With GGA-PBEsol, we obtain for ordered Ga0.5Al0.5N in Cm, no. 8 an atomic volume of 10.9 Å3/atom.
Calculations on CoO in P42/mmc, no. 131 (on the lattice of PdO) with GGA-PBEsol yield a theoretical Eg of 0.00 eV.
Calculations on NiAs-type CrTe (no spin) with PW91 (remark: doubtful: it includes the strain energy of another functional's geometry) yield an energy referenced to the state obtained from a ferromagnetic (FM) initial guess of 482.4 meV per Cr atom.
Calculations on BiSbO4 in P-4m2 (at 4 GPa) with PBE+D3 (remark: doubtful) yield a DOS within ~0.2 eV of EF of 0.225 states/eV per atom.
Calculations on NbWS2Se2 in Pm, no. 6 with GGA-PBEsol yield a theoretical Eg of 0.00 eV.
With GGA-PBEsol, we obtain for HfN in F-43m a DOS within ~0.2 eV of EF of 0.317 states/eV per atom, an average vF of 7.499 10⁵ m/s, a VRH shear modulus G of 88.31 GPa, a Hill-averaged Young's modulus of 232.2 GPa, an energy relative to the rock-salt phase of 360.1 meV atom⁻¹ and a polycrystalline Poisson's ratio ν (Hill average) of 0.315. In the lab, HfN (cubic, Fm-3m) shows a shear modulus of 202 GPa and a Poisson's ratio of 0.25. In the lab, HfN (fcc, Fm-3m) shows a Young's modulus of 530 GPa.
Calculations on PbSiCSn in R3m, no. 160 (at 4.5 GPa) with DFT-LDA yield an atomic volume of 18.9 Å3/atom.
With GGA-PBE, we obtain for Fe6Co2PtNi3 in Pm, no. 6 (+2.4% biaxial strain in the (001) plane) a maximum first-shell Fe–neighbour separation r_max of 2.678 Å and an ε⊥ (normal to the (001) plane) of -3.355 %.